Calculated properties

[MACE-MPA-0 (machine-learned potential)] tetragonal SrMn₃O₄ (P4/mmm): lowest q = 0 optical phonon frequency ν_opt (minus sign if imaginary) = -52.95 cm^-1
[r²SCAN+D3(BJ)] C3H5NTe2 (P-1), on the lattice of C3H5NSe2: lowest q = 0 optical phonon frequency ν_opt (minus sign if imaginary) = 43.65 cm^-1
[PET-OMAD-S (machine-learned potential)] tetragonal Bi₅CN₄ (I4/m): lowest q = 0 optical phonon frequency ν_opt (minus sign if imaginary) = -129.4 cm^-1
[SevenNet-l3i5 (machine-learned potential)] rhombohedral Cs₃TeO₃F₃ (R3): lowest q = 0 optical phonon frequency ν_opt (minus sign if imaginary) = 25.93 cm^-1
[r²SCAN+D3(BJ)] β-InSe, +1% axial strain in the [0001] direction: lowest q = 0 optical phonon frequency ν_opt (minus sign if imaginary) = 15.42 cm^-1
[EAM (force field)] monoclinic Fe₃Pt (P2/m): lowest q = 0 optical phonon frequency ν_opt (minus sign if imaginary) = 104.8 cm^-1
[DFT-PBEsol] hexagonal Hf₆SnBi₂ (P6̄2m): lowest q = 0 optical phonon frequency ν_opt (minus sign if imaginary) = 52.10 cm^-1
[DFT-r2SCAN] IrGe (C2/m): lowest q = 0 optical phonon frequency ν_opt (minus sign if imaginary) = -73.24 cm^-1
[PET-OMat-S (machine-learned potential)] orthorhombic Lu₂SSe₂ (Immm): lowest q = 0 optical phonon frequency ν_opt (minus sign if imaginary) = 66.43 cm^-1
[MACE-MPA-0 (machine-learned potential)] Y5ScIn2O2 (Amm2): lowest q = 0 optical phonon frequency ν_opt (minus sign if imaginary) = 53.67 cm^-1
[MACE-MPA-0 (machine-learned potential)] L12 Pd₃Au: lowest q = 0 optical phonon frequency ν_opt (minus sign if imaginary) = 114.6 cm^-1
[SevenNet-l3i5 (machine-learned potential)] rhombohedral La₂FeRhO₆ (R3̄): lowest q = 0 optical phonon frequency ν_opt (minus sign if imaginary) = 59.75 cm^-1